Relaxed structures from a DFT study of an N vacancy near the interface of SiO2 on GaN(1-100)

They can include metastable forms and reference structures, such as a clean host or a free molecule. Learned potentials proposed many of the starting structures, and made any amorphous part.

A periodic cell (Ga80H4N79O70Si35, charge -2, net moment 1 μB), relaxed in r2SCAN:
268
Lattice="12.7344 0 0 0 10.3688 0 -0.7418 0.9081 25.2844" pbc="T T T"
N 10.913 4.726 0.402
Ga 10.924 2.754 0.603
N 4.603 4.865 0.618
Ga 1.409 8.067 0.613
N 10.865 9.913 0.641
N 1.482 10.058 0.59
Ga 1.42 2.819 0.691
N 7.741 4.635 0.694
N 1.415 4.772 0.661
Ga 7.762 8.036 0.698
Ga 10.95 7.955 0.655
Ga 4.613 2.906 0.811
Ga 4.571 8.083 0.804
N 4.641 10.04 0.82
N 7.718 10.007 0.9
Ga 7.757 2.724 0.963
Ga 12.537 0.261 1.509
Ga 12.501 5.444 1.485
N 12.529 2.211 1.574
Ga 9.372 5.382 1.574
Ga 2.992 5.501 1.588
N 9.362 7.332 1.624
N 12.567 7.4 1.581
Ga 9.367 0.232 1.739
Ga 3.002 0.306 1.699
N 9.429 2.178 1.737
N 2.999 2.256 1.681
Ga 6.197 5.448 1.662
N 2.942 7.445 1.659
N 6.181 7.392 1.677
Ga 6.167 0.287 1.844
N 6.131 2.227 1.833
N 12.53 4.807 3.348
Ga 12.527 2.847 3.431
N 3.01 4.829 3.408
N 9.396 4.793 3.444
Ga 12.549 8.028 3.431
N 12.54 9.992 3.374
Ga 9.4 2.842 3.546
Ga 2.979 2.876 3.513
N 6.189 4.816 3.488
Ga 2.963 8.045 3.5
Ga 6.182 8.014 3.527
Ga 9.375 7.982 3.475
N 9.371 9.943 3.53
N 2.98 10.001 3.496
Ga 6.17 2.868 3.617
N 6.165 9.963 3.607
Ga 1.388 5.449 4.326
Ga 10.98 0.25 4.401
Ga 1.364 0.274 4.38
N 1.369 2.224 4.385
N 7.793 2.195 4.449
N 10.985 2.208 4.437
Ga 7.804 5.431 4.404
Ga 11.004 5.432 4.418
Ga 4.578 5.456 4.394
N 1.381 7.404 4.399
N 4.562 7.402 4.414
N 7.783 7.376 4.418
N 10.978 7.383 4.386
Ga 7.788 0.237 4.464
Ga 4.555 0.263 4.462
N 4.553 2.215 4.452
N 1.45 4.797 6.131
Ga 1.357 2.859 6.242
N 4.611 4.803 6.219
N 7.807 4.783 6.234
Ga 10.973 8.023 6.234
Ga 1.391 8.054 6.242
N 1.371 10.01 6.216
N 10.958 9.982 6.23
Ga 7.785 2.831 6.282
Ga 4.563 2.854 6.275
Ga 10.972 2.866 6.284
N 11.057 4.82 6.296
Ga 4.565 8.024 6.265
Ga 7.781 8.005 6.266
N 4.555 9.975 6.271
N 7.766 9.957 6.278
N 2.961 2.205 7.137
Ga 2.999 5.437 7.118
N 9.384 7.354 7.147
Ga -0.208 0.269 7.189
Ga 2.954 0.26 7.16
N -0.212 2.236 7.228
N 6.17 2.193 7.163
N 9.364 2.177 7.194
Ga 6.204 5.422 7.152
Ga 9.416 5.402 7.175
N 2.974 7.399 7.192
N 6.166 7.373 7.163
N -0.182 7.453 7.168
Ga 6.159 10.606 7.164
Ga 9.371 10.59 7.172
Ga 0.017 5.49 7.317
N 3.016 4.782 8.939
Ga 2.922 2.844 8.958
Ga 6.141 2.83 8.994
Ga 9.299 2.788 9.041
N 9.318 4.735 9.005
N 6.178 4.78 8.99
Ga 9.399 7.931 8.992
Ga -0.17 7.994 9.046
Ga 2.962 8.044 9.05
Ga 6.152 8.002 9.002
N -0.232 9.947 9.002
N 9.329 9.893 8.989
N 2.938 9.992 8.989
N 6.13 9.951 8.984
Ga 12.321 2.96 9.091
Ga 1.294 5.509 9.632
N 1.294 2.208 9.819
N 4.534 2.175 9.86
Ga 11.02 5.139 9.925
Ga 4.565 5.436 9.858
Ga 7.77 5.377 9.944
N 10.993 7.217 9.927
N 7.765 7.326 9.865
Ga 10.906 10.53 9.925
Ga 1.339 10.604 9.92
Ga 4.535 10.591 9.902
Ga 7.729 10.585 9.875
N 10.801 2.063 10.02
N 7.69 2.171 9.968
N 4.556 7.389 9.974
N 1.429 7.443 10.083
Ga 4.517 2.841 11.646
Ga 1.323 2.891 11.582
N 1.295 4.854 11.554
Ga 7.76 8.003 11.641
N 4.54 4.796 11.666
Ga 10.951 7.907 11.736
N 7.695 9.946 11.682
N 10.925 9.862 11.739
N 4.509 9.954 11.728
Ga 7.68 2.799 11.821
Ga 10.876 2.792 11.811
N 7.75 4.742 11.812
Ga 4.555 8.018 11.833
N 1.364 9.942 11.755
N 10.843 4.733 11.863
Ga 1.398 8.012 11.981
N 2.901 2.235 12.492
Ga 2.912 5.418 12.538
N -0.195 2.117 12.607
Ga 6.113 5.364 12.646
N 6.23 7.32 12.614
Ga 9.308 10.53 12.59
N 6.044 2.126 12.737
N 9.279 2.091 12.691
Ga -0.235 5.337 12.684
N 9.302 7.381 12.651
Ga -0.231 10.512 12.681
Ga 6.108 10.529 12.666
Ga 2.929 10.622 12.704
Ga 9.305 5.402 12.817
N -0.246 7.289 12.897
N 3.087 7.356 13.104
H 9.291 2.351 13.678
Si 2.838 2.889 14.118
O 2.787 4.475 14.064
Si 0.012 2.753 14.217
O -0.186 4.337 14.222
O 5.97 4.41 14.196
Si 9.211 8.141 14.249
O 6.081 9.524 14.203
O 9.153 9.738 14.203
H 2.891 10.311 14.189
Si 5.709 2.842 14.324
Si 6.362 7.95 14.254
O -0.239 9.587 14.274
Si 12.142 8.04 14.488
O 9.426 5.032 14.615
O 1.479 2.303 14.781
O 4.21 2.412 14.818
Si 3.616 7.443 14.864
O 7.817 7.576 14.896
O 10.6 7.715 14.942
O 5.202 7.07 14.964
O 11.62 1.94 15.055
O 6.6 2.147 15.454
O 0.165 7.356 15.744
O 3.644 8.882 15.679
O 2.859 6.406 15.854
Si 9.331 4.714 16.175
O 7.875 4.128 16.532
Si 11.354 2.312 16.595
O 10.37 3.56 16.638
Si 7.229 2.7 16.824
O 8.214 1.48 17.148
O 0.028 2.721 17.264
O 9.569 5.884 17.268
Si 3.887 9.145 17.272
O 10.759 1.052 17.416
Si 0.096 7.573 17.353
Si 2.785 6.4 17.478
O 0.397 9.153 17.558
O 2.796 10.285 17.661
O 1.242 6.58 17.936
O 3.628 7.696 17.974
O 5.283 9.619 17.985
O 6.266 2.96 18.081
Si 9.341 1.098 18.197
O 3.413 5.085 18.18
O 11.479 7.283 18.175
Si 1.429 9.976 18.473
Si 10.114 6.547 18.626
Si 0.421 2.495 18.809
O 9.021 10.046 18.82
O 0.796 0.952 19.061
O 1.64 3.444 19.137
O 8.949 7.532 19.156
O 9.388 2.262 19.326
O 4.143 2.803 19.429
Si 3.094 4.019 19.366
Si 5.732 2.559 19.538
Si 5.623 9.845 19.582
O 1.817 8.989 19.669
O 6.047 1.014 19.834
O 11.936 2.939 19.752
O 10.44 5.61 19.932
Si 8.551 8.917 19.856
O 6.931 8.98 20.043
Si 10.578 2.404 20.422
O 4.299 9.569 20.495
O 6.397 3.413 20.751
O 3.109 4.682 20.83
Si 2.907 8.776 20.823
O 10.875 0.916 20.939
O 3.316 7.236 20.896
O 8.165 5.338 21.145
O 5.474 5.814 21.204
O 9.414 9.112 21.231
Si 9.768 5.096 21.327
O 10.086 3.509 21.484
Si 6.694 4.792 21.545
Si 3.88 5.894 21.532
O 12.062 9.011 21.773
Si 10.711 9.927 21.802
O 2.066 9.165 22.132
O 10.364 5.786 22.696
Si 0.589 9.318 22.792
O 3.491 5.822 23.108
O 0.337 10.909 23.101
O 6.705 4.687 23.162
O 10.545 10.459 23.307
O 2.651 0.923 23.832
O 8.227 11.077 23.814
O 8.285 6.609 23.91
O 5.449 11.114 23.88
Si 9.891 6.485 24.103
O 5.654 6.833 24.1
O 0.56 8.457 24.149
Si 9.759 1.064 24.295
Si 1.116 1.317 24.262
Si 6.92 5.864 24.253
O 10.106 2.629 24.36
O 0.806 2.881 24.359
Si 4.065 6.65 24.368
O 10.438 7.956 24.351
Si 4.049 1.335 24.504
O 4.092 2.931 24.54
O 3.513 8.137 24.502
H 7.064 8.749 24.472
Si 6.882 1.201 24.552
O 6.981 2.774 24.673
H 0.696 6.019 24.98

A periodic cell (Ga80H4N79O70Si35, charge -2, net moment 1 μB), relaxed in r2SCAN:
268
Lattice="12.7344 0 0 0 10.3688 0 -0.7418 0.9081 25.2844" pbc="T T T"
N 10.898 4.694 0.401
Ga 10.912 2.719 0.592
N 4.592 4.835 0.613
Ga 1.399 8.031 0.614
N 10.856 9.88 0.642
N 1.474 10.022 0.59
Ga 1.414 2.783 0.683
N 7.716 4.603 0.683
N 1.407 4.737 0.653
Ga 10.938 7.924 0.66
Ga 7.747 8.007 0.701
Ga 4.606 2.875 0.799
Ga 4.56 8.054 0.816
N 4.634 10.008 0.82
Ga 7.74 2.69 0.943
N 7.705 9.978 0.896
Ga 12.529 0.223 1.504
Ga 12.493 5.406 1.473
N 12.52 2.171 1.553
Ga 9.343 5.351 1.553
Ga 2.982 5.467 1.589
N 9.347 7.3 1.623
N 12.556 7.36 1.579
Ga 9.354 0.2 1.731
Ga 2.996 0.271 1.697
N 9.41 2.144 1.711
N 2.997 2.22 1.664
Ga 6.179 5.415 1.668
N 2.929 7.411 1.666
N 6.169 7.36 1.686
Ga 6.157 0.259 1.844
N 6.122 2.199 1.828
N 12.515 4.756 3.324
Ga 12.52 2.794 3.411
N 2.999 4.791 3.402
N 9.354 4.757 3.405
Ga 12.539 7.979 3.433
N 12.534 9.942 3.362
Ga 2.979 2.838 3.496
Ga 9.38 2.807 3.519
N 6.167 4.79 3.498
Ga 9.362 7.95 3.479
Ga 2.947 8.004 3.513
Ga 6.167 7.984 3.538
N 9.354 9.908 3.518
N 2.98 9.959 3.489
Ga 6.159 2.841 3.615
N 6.157 9.935 3.607
N 1.376 2.162 4.335
Ga 1.368 5.399 4.324
Ga 1.36 0.21 4.377
Ga 10.971 0.189 4.391
N 10.963 2.145 4.377
N 7.784 2.172 4.442
Ga 4.551 5.424 4.418
Ga 7.788 5.404 4.412
Ga 10.967 5.389 4.358
N 1.363 7.349 4.402
N 7.772 7.35 4.422
N 10.966 7.338 4.377
N 4.548 7.371 4.424
Ga 4.546 0.233 4.466
Ga 7.78 0.213 4.463
N 4.546 2.188 4.451
N 1.431 4.736 6.115
Ga 1.371 2.792 6.189
Ga 10.961 2.8 6.219
N 10.954 4.749 6.174
N 4.573 4.787 6.249
N 7.785 4.774 6.247
N 1.387 9.9 6.196
N 10.941 9.892 6.208
Ga 4.553 2.835 6.28
Ga 7.785 2.822 6.28
Ga 1.357 7.939 6.274
Ga 10.981 7.931 6.256
Ga 4.544 8.001 6.28
Ga 7.774 7.993 6.272
N 7.763 9.947 6.275
N 4.553 9.953 6.272
N -0.202 2.058 7.035
N 2.956 2.174 7.135
Ga -0.202 10.529 7.131
N 6.17 2.189 7.158
N 9.371 2.175 7.175
Ga 2.932 5.408 7.165
Ga 6.18 5.42 7.163
Ga 9.414 5.393 7.182
N -0.197 7.271 7.232
N 9.367 7.348 7.163
N 2.963 7.367 7.214
N 6.156 7.373 7.168
Ga 2.942 10.591 7.159
Ga 6.156 10.602 7.164
Ga 9.379 10.588 7.158
Ga -0.124 5.182 7.302
Ga 12.468 2.998 8.801
Ga 2.918 2.87 8.957
Ga 6.166 2.856 8.988
Ga 9.384 2.861 9.021
N 2.889 4.816 9.001
N 6.181 4.807 9.004
N 9.448 4.807 9.036
Ga 6.145 8.017 9.011
Ga 9.379 8.012 8.996
N -0.21 9.943 8.975
N 2.945 9.99 8.991
N 6.144 9.972 8.985
N 9.351 9.974 8.986
Ga -0.178 7.986 9.074
Ga 2.948 8.035 9.074
N 1.306 2.231 9.812
N 4.552 2.206 9.847
N 7.748 2.23 9.936
N 10.952 2.202 9.927
Ga 7.823 5.415 9.928
Ga 1.098 5.541 9.919
Ga 4.519 5.45 9.863
N 7.763 7.368 9.866
Ga 1.344 10.623 9.911
Ga 4.54 10.616 9.892
Ga 7.746 10.642 9.862
Ga 10.959 10.623 9.895
Ga 11.181 5.418 10.041
N 4.555 7.405 9.983
N 10.928 7.415 9.974
N 1.433 7.488 10.135
Ga 1.352 2.916 11.591
Ga 4.541 2.877 11.637
Ga 7.774 8.051 11.643
N 4.558 4.831 11.677
N 4.524 9.985 11.719
N 7.718 9.998 11.669
N 10.949 9.982 11.734
Ga 7.719 2.86 11.79
Ga 10.943 2.88 11.751
N 7.781 4.8 11.799
N 1.359 4.865 11.754
Ga 4.566 8.048 11.839
Ga 10.95 8.032 11.777
N 1.371 9.997 11.764
N 10.876 4.808 11.926
Ga 1.406 8.069 12.019
N 2.937 2.267 12.499
N -0.164 2.191 12.62
N 9.332 2.169 12.629
Ga 2.973 5.439 12.643
Ga 6.142 5.403 12.632
N 6.245 7.362 12.622
Ga 6.128 10.571 12.646
Ga 9.324 10.612 12.579
N 6.087 2.168 12.7
N 9.31 7.45 12.674
Ga -0.212 10.592 12.698
Ga 2.951 10.659 12.7
Ga -0.217 5.387 12.788
Ga 9.321 5.461 12.838
N -0.245 7.356 12.93
N 3.108 7.399 13.133
H 9.362 2.455 13.609
Si 2.902 2.895 14.141
Si 0.048 2.797 14.243
O 6.001 4.439 14.18
O 2.924 4.482 14.166
O 6.081 9.576 14.188
O 9.162 9.819 14.194
H 2.905 10.325 14.18
Si 5.762 2.866 14.295
O -0.172 4.377 14.322
Si 6.37 8.003 14.259
Si 9.213 8.223 14.263
O -0.229 9.657 14.289
Si 12.143 8.114 14.513
O 9.37 5.075 14.638
O 1.522 2.333 14.787
O 4.283 2.373 14.803
Si 3.635 7.501 14.883
O 7.823 7.658 14.918
O 5.218 7.123 14.983
O 10.598 7.799 14.968
O 11.662 1.944 15.053
O 6.699 2.186 15.398
O 3.663 8.939 15.698
O 0.157 7.415 15.767
O 2.859 6.472 15.867
Si 9.317 4.728 16.191
Si 11.346 2.312 16.581
O 10.336 3.537 16.6
O 7.869 4.159 16.617
Si 7.232 2.709 16.819
O 8.192 1.478 17.178
O -0.002 2.747 17.278
O 9.62 5.886 17.279
Si 3.893 9.187 17.291
O 10.75 1.047 17.397
Si 0.094 7.619 17.377
Si 2.785 6.445 17.489
O 0.398 9.199 17.584
O 2.805 10.328 17.684
O 6.194 2.92 18.027
O 1.242 6.621 17.95
O 3.626 7.74 17.993
O 5.291 9.65 18.006
Si 9.343 1.093 18.194
O 3.416 5.126 18.186
O 11.484 7.327 18.212
Si 1.436 10.019 18.492
Si 10.127 6.561 18.641
Si 0.409 2.532 18.817
O 9.039 10.039 18.821
O 0.808 0.997 19.079
O 1.616 3.506 19.119
O 8.938 7.524 19.16
O 9.4 2.253 19.328
O 4.109 2.809 19.413
Si 3.082 4.045 19.355
Si 5.699 2.566 19.509
Si 5.625 9.862 19.604
O 1.817 9.032 19.69
O 11.935 2.955 19.782
O 6.028 1.034 19.861
O 10.447 5.618 19.947
Si 8.554 8.916 19.855
O 6.937 9 20.055
Si 10.577 2.4 20.433
O 4.306 9.567 20.522
O 6.382 3.449 20.692
O 3.113 4.681 20.831
Si 2.909 8.779 20.831
O 3.3 7.233 20.879
O 10.881 0.913 20.956
O 8.161 5.348 21.146
O 5.47 5.839 21.209
O 9.418 9.103 21.23
Si 9.762 5.091 21.328
O 10.064 3.503 21.488
Si 6.684 4.802 21.524
Si 3.872 5.901 21.526
O 12.062 8.989 21.769
Si 10.716 9.913 21.8
O 2.068 9.133 22.154
O 10.36 5.769 22.703
Si 0.585 9.286 22.794
O 6.688 4.667 23.143
O 3.474 5.821 23.1
O 0.33 10.875 23.104
O 10.545 10.425 23.312
O 2.643 0.888 23.835
O 8.22 11.038 23.815
O 8.272 6.579 23.914
O 5.44 11.072 23.876
Si 9.877 6.46 24.105
O 5.64 6.814 24.096
Si 6.9 5.838 24.242
O 0.545 8.423 24.152
Si 9.752 1.029 24.293
Si 1.109 1.283 24.262
O 10.095 2.595 24.352
O 0.8 2.847 24.353
Si 4.053 6.632 24.367
O 10.422 7.929 24.358
Si 6.871 1.166 24.544
Si 4.043 1.298 24.501
O 4.091 2.895 24.532
O 3.501 8.117 24.513
H 7.05 8.717 24.475
O 6.964 2.74 24.653
H 0.695 5.983 24.972

A periodic cell (Ga80H4N79O70Si35, charge -1), relaxed in r2SCAN:
268
Lattice="12.7344 0 0 0 10.3688 0 -0.7418 0.9081 25.2844" pbc="T T T"
N 10.914 4.727 0.418
Ga 10.925 2.754 0.608
N 4.6 4.863 0.626
Ga 1.409 8.068 0.612
N 10.867 9.914 0.649
N 1.478 10.058 0.601
Ga 1.42 2.819 0.697
N 7.742 4.636 0.705
N 1.413 4.773 0.67
Ga 7.762 8.037 0.698
Ga 10.952 7.958 0.656
Ga 4.612 2.906 0.813
Ga 4.571 8.082 0.802
N 4.639 10.038 0.828
N 7.718 10.007 0.907
Ga 7.755 2.724 0.963
Ga 12.536 0.263 1.51
Ga 12.502 5.448 1.487
N 12.529 2.213 1.583
Ga 9.371 5.384 1.575
Ga 2.991 5.503 1.591
N 9.363 7.332 1.629
N 12.567 7.402 1.588
Ga 9.366 0.234 1.738
Ga 3.002 0.306 1.7
N 9.428 2.18 1.741
N 2.998 2.256 1.688
Ga 6.196 5.449 1.659
N 2.942 7.446 1.665
N 6.181 7.392 1.68
Ga 6.166 0.288 1.844
N 6.13 2.227 1.837
Ga 12.527 2.851 3.434
N 3.006 4.832 3.415
N 9.398 4.797 3.449
N 12.529 4.812 3.355
Ga 12.549 8.032 3.433
N 12.539 9.997 3.379
Ga 9.399 2.845 3.546
Ga 2.978 2.879 3.516
N 6.189 4.819 3.489
Ga 2.963 8.048 3.5
Ga 6.182 8.018 3.526
Ga 9.376 7.987 3.475
N 9.372 9.948 3.532
N 2.979 10.005 3.5
Ga 6.169 2.87 3.616
N 6.165 9.966 3.61
Ga 1.386 5.454 4.333
Ga 1.364 0.279 4.381
Ga 10.979 0.255 4.402
N 1.368 2.229 4.39
N 7.793 2.199 4.449
N 10.984 2.214 4.44
Ga 7.803 5.436 4.402
Ga 11.005 5.438 4.421
Ga 4.578 5.46 4.393
N 1.38 7.409 4.403
N 4.562 7.405 4.414
N 7.784 7.381 4.417
N 10.978 7.388 4.389
Ga 7.787 0.241 4.463
Ga 4.555 0.266 4.462
N 4.553 2.219 4.454
N 1.441 4.802 6.141
Ga 1.357 2.862 6.247
N 4.61 4.807 6.215
N 7.807 4.787 6.229
Ga 10.973 8.03 6.235
Ga 1.391 8.061 6.243
N 1.37 10.017 6.217
N 10.959 9.99 6.23
Ga 7.784 2.834 6.282
Ga 4.563 2.857 6.276
Ga 10.972 2.87 6.287
N 11.058 4.825 6.298
Ga 4.566 8.028 6.265
Ga 7.78 8.01 6.266
N 4.554 9.978 6.269
N 7.766 9.962 6.276
N 2.961 2.208 7.136
Ga 3 5.441 7.116
N 9.385 7.358 7.143
Ga -0.208 0.273 7.194
Ga 2.956 0.264 7.16
N -0.213 2.24 7.229
N 6.17 2.196 7.16
N 9.364 2.181 7.19
Ga 6.204 5.424 7.151
Ga 9.413 5.406 7.173
N 2.973 7.403 7.188
N 6.167 7.376 7.16
N -0.183 7.463 7.167
Ga 6.158 10.609 7.164
Ga 9.371 10.593 7.172
Ga 0.016 5.508 7.326
N 3.023 4.782 8.931
Ga 2.924 2.844 8.96
Ga 6.141 2.832 8.994
Ga 9.294 2.786 9.04
N 9.307 4.734 8.995
N 6.178 4.781 8.984
Ga 9.4 7.931 8.991
Ga -0.167 7.998 9.048
Ga 2.965 8.049 9.048
Ga 6.153 8.005 9.002
N -0.231 9.949 9.001
N 9.33 9.893 8.984
N 2.939 9.994 8.985
N 6.131 9.952 8.979
Ga 12.319 2.952 9.097
Ga 1.316 5.515 9.629
N 1.295 2.207 9.815
N 4.535 2.176 9.857
Ga 11.002 5.135 9.912
Ga 4.569 5.437 9.857
Ga 7.766 5.377 9.944
N 10.997 7.21 9.92
N 7.767 7.327 9.859
Ga 10.905 10.529 9.926
Ga 1.341 10.604 9.923
Ga 4.537 10.592 9.903
Ga 7.729 10.584 9.875
N 10.798 2.062 10.014
N 7.689 2.17 9.964
N 4.557 7.39 9.968
N 1.433 7.447 10.08
N 1.293 4.855 11.537
Ga 4.518 2.839 11.648
Ga 1.322 2.89 11.581
Ga 7.761 8.002 11.639
N 4.54 4.796 11.66
Ga 10.953 7.903 11.736
N 7.696 9.945 11.677
N 10.926 9.858 11.734
N 4.509 9.953 11.723
Ga 7.679 2.797 11.823
Ga 10.876 2.789 11.81
N 7.75 4.739 11.805
N 10.846 4.732 11.842
Ga 4.557 8.018 11.832
N 1.365 9.941 11.752
Ga 1.4 8.013 11.985
N 2.9 2.234 12.485
Ga 2.912 5.417 12.532
N -0.196 2.115 12.6
Ga 6.114 5.363 12.646
N 6.23 7.318 12.605
N 9.304 7.377 12.642
Ga 9.309 10.527 12.589
N 6.045 2.124 12.733
N 9.28 2.089 12.685
Ga -0.235 5.337 12.677
Ga -0.23 10.51 12.681
Ga 6.109 10.528 12.666
Ga 2.93 10.622 12.704
Ga 9.308 5.399 12.814
N -0.244 7.287 12.89
N 3.083 7.355 13.09
H 9.293 2.347 13.673
Si 2.834 2.888 14.114
O 2.775 4.474 14.052
Si 0.007 2.75 14.215
O -0.19 4.335 14.207
O 5.97 4.407 14.189
Si 6.36 7.945 14.249
Si 9.211 8.136 14.245
O 6.08 9.519 14.195
O 9.15 9.732 14.197
H 2.895 10.304 14.187
Si 5.709 2.84 14.326
O -0.237 9.582 14.267
Si 12.144 8.036 14.488
O 9.433 5.029 14.606
O 1.475 2.298 14.772
O 4.207 2.413 14.81
O 5.197 7.061 14.946
Si 3.614 7.44 14.864
O 7.816 7.567 14.886
O 10.601 7.709 14.932
O 11.616 1.937 15.049
O 6.594 2.143 15.457
O 0.166 7.351 15.739
O 3.648 8.879 15.674
O 2.857 6.401 15.846
Si 9.332 4.711 16.171
O 7.874 4.124 16.516
Si 11.352 2.306 16.593
O 10.371 3.557 16.63
Si 7.228 2.7 16.826
O 8.212 1.48 17.149
O 0.028 2.714 17.258
O 9.568 5.88 17.265
Si 3.886 9.14 17.271
O 10.755 1.047 17.412
Si 0.096 7.565 17.353
Si 2.785 6.392 17.474
O 0.399 9.144 17.555
O 2.794 10.279 17.656
O 1.241 6.569 17.93
O 3.626 7.69 17.967
O 5.282 9.614 17.983
O 6.27 2.971 18.084
Si 9.339 1.096 18.197
O 3.415 5.078 18.173
O 11.478 7.276 18.171
Si 1.429 9.969 18.471
Si 10.112 6.544 18.625
Si 0.422 2.489 18.805
O 9.018 10.046 18.824
O 0.791 0.945 19.057
O 1.645 3.434 19.132
O 8.95 7.53 19.155
O 9.39 2.261 19.326
O 4.149 2.805 19.439
Si 3.095 4.017 19.364
Si 5.737 2.56 19.541
Si 5.624 9.845 19.58
O 11.939 2.936 19.749
O 1.817 8.985 19.67
O 6.053 1.013 19.827
O 10.438 5.61 19.936
Si 8.549 8.914 19.856
O 6.93 8.977 20.045
Si 10.581 2.404 20.42
O 4.298 9.576 20.495
O 6.405 3.408 20.76
O 3.101 4.69 20.825
Si 2.909 8.781 20.823
O 10.875 0.917 20.947
O 3.323 7.244 20.911
O 8.167 5.34 21.159
O 5.475 5.809 21.213
O 9.412 9.109 21.233
Si 9.77 5.093 21.329
O 10.091 3.508 21.487
Si 6.696 4.788 21.55
Si 3.879 5.893 21.531
O 12.061 9.009 21.78
Si 10.709 9.925 21.801
O 2.066 9.172 22.135
O 10.363 5.779 22.708
Si 0.589 9.318 22.791
O 3.495 5.814 23.112
O 0.331 10.907 23.111
O 6.707 4.69 23.172
O 10.544 10.452 23.314
O 2.647 0.92 23.845
O 8.229 11.076 23.824
O 8.288 6.616 23.932
O 5.448 11.109 23.89
Si 9.894 6.484 24.107
O 5.654 6.836 24.122
O 0.563 8.458 24.154
Si 9.762 1.063 24.295
Si 1.111 1.316 24.266
Si 6.92 5.867 24.258
O 10.11 2.628 24.371
O 0.803 2.88 24.37
Si 4.062 6.647 24.368
O 10.449 7.95 24.364
Si 4.047 1.332 24.507
O 4.091 2.928 24.547
O 3.506 8.131 24.509
H 7.072 8.751 24.473
Si 6.881 1.201 24.555
O 6.98 2.773 24.678
H 0.695 6.018 24.988
